Simulation summary

CsAgH2I4 in I222 by r²SCAN shifted to the HSE06 gap+SOC -> threshold energy for direct absorption of 1 per micrometer 3.95 eV, calculated absorption onset energy minus bandgap 0.11 eV, threshold energy for direct absorption of 10 per micrometer 4.30 eV, coefficient of direct absorption for 589 nm light 0.00 per μm, photovoltaic efficiency limit of a 0.5 μm film from direct optical transitions 0.1 %
Tl2AgGdI6 in P-3 by r²SCAN+rVV10 -> atomic volume 40.2 Å^3/atom
Pt4B in I4_1/amd, No. 141 by r2SCAN -> bulk resistivity times mean free path along the axis where the product is largest 12.0 ×10⁻¹⁶ Ω m²
Y3Pt2Al3 in Pnma by r2SCAN -> D(EF) 0.74 per eV per atom
HfBr4 in P2/c by r²SCAN+rVV10 -> electron effective mass along c 1.6 mₑ, effective mass of electrons normal to the (100) plane 3.8 mₑ, me*[010] 7.9 mₑ
GaNbRu2 in P4/mmm, No. 123 by r2SCAN -> 4d-projected electron count per Ru site in the occupied bands 7.3, mean energy of the filled ruthenium 4d states measured from the Fermi level -3.12 eV, 4d-projected electron count per Nb site in the occupied bands 3.9, mean energy of the filled niobium 4d states measured from the Fermi level -3.72 eV, 4s-projected electron count per Ga site in the occupied bands 1.0, mean energy of the filled gallium 4s states measured from the Fermi level -7.96 eV
BaNiF4 (barium nickel tetrafluoride) in Cmc2_1, No. 36 by r²SCAN+U -> calculated minimum vertical gap between the valence and conduction bands 5.00 eV
Zn17HfCa in R3m, No. 160 by r2SCAN -> distance between nearest zinc atoms 2.49 Å, nearest-neighbour bond length d(Hf–Zn) 2.93 Å, nearest-neighbour bond length d(Ca–Zn) 3.10 Å